Simulation summary

## Sc6Bi2SbS3 (space group C2/m), -0.8% axial strain in the [010] direction
MACE-MPA-0 (machine-learned potential) results
remark: without LO-TO splitting
highest Γ-point phonon frequency: 289 cm⁻¹